r²SCAN gives Cr$_3$MoB$_4$ (space group Imm2) a plasma frequency of 2.37 eV, a rms Fermi velocity of 2.33 ×10⁵ m/s, a resistivity times mean free path of 22.5 ×10⁻¹⁶ Ω m², a lowest plasma frequency of 2.24 eV, a highest plasma frequency of 2.47 eV and a resistivity times mean free path along best axis of 20.8 ×10⁻¹⁶ Ω m². r²SCAN gives TaAmYb$_2$O$_6$ (space group P2$_1$/c) a plasma frequency of 0.39 eV, a rms Fermi velocity of 0.32 ×10⁵ m/s, a resistivity times mean free path of 114 ×10⁻¹⁶ Ω m², a lowest plasma frequency of 0.24 eV, a highest plasma frequency of 0.52 eV and a resistivity times mean free path along best axis of 67.9 ×10⁻¹⁶ Ω m².